K2MgCd7 (space group I4/mmm, tetragonal)
functional: DFT-r2SCAN
crystal density: 5.21 g cm⁻³
ΔE vs. competing phases: 41 meV/atom
cohesive energy: 1.16 eV per atom
total DOS at the Fermi energy: 0.33 per eV per atom

BeFeF4 (space group Cmcm, orthorhombic)
functional: DFT-PBE
maximum local magnetic moment: 3.33 Bohr magnetons
magnetization: 0.00 T
energy gain of the FM state over the most stable alternative spin configuration: -1 meV per magnetic atom